Computed values

W4Ag (space group I4/m) | DFT-LDA (remark: doubtful: it includes the strain energy of another functional's geometry) | formation energy: 0.49 eV/atom